DFT results

Crystal; System; Functional; Remark; O 1s binding energy shift in the initial-state approximation, relative to the O mean in the pristine film [eV]; Initial-state chemical shift of the O 1s XPS binding energy from the same atom's defect-free value [eV]
InGaZnO4 (amorphous, low density, 4.75 g/cm³); "O atom (bonded to 1 In, 1 Ga and 1 Zn; 3.07 Å from the defect) at an O vacancy holding two H (charge +2; as one H on metal and a hydroxyl; the missing O was bonded to 2 In and 1 Ga; nearest metals Ga at 1.7 Å, In at 2.0 Å, In at 2.3 Å, In at 3.6 Å and Zn at 4.6 Å)"; DFT (r2SCAN); "not checked against measurements; a learned potential made the glass; without the cell's charged background, about 0.2 eV higher per unit of positive charge; with the core hole its sign may differ"; 0.24; 0.33
amorphous mixed oxide of indium, gallium and zinc in the atomic proportions 2:1:2; "O atom (bonded to 2 In and 1 Ga; to 2 In, 1 Ga and 1 Zn without the defect; 2.80 Å from the defect) at an O vacancy holding two H (charge 0; as two H on metals; the missing O was bonded to 3 In and 1 Ga; nearest metals Ga at 1.9 Å, In at 2.3 Å, In at 2.6 Å, In at 2.6 Å and Ga at 3.3 Å)"; DFT (r2SCAN); "not checked against measurements; a learned potential made the glass; with the core hole its sign may differ"; -0.15; -0.10